DFT results

[HSE06-D3//r2SCAN+rVV10] Sn(NMe2)4 adsorbed on bare α-quartz SiO2(0001), closed by siloxane bridges, molecular adsorption, coverage 0.70 nm⁻² (remark: not checked against measurements): E_ad (negative values indicate attraction to the surface) = -0.81 eV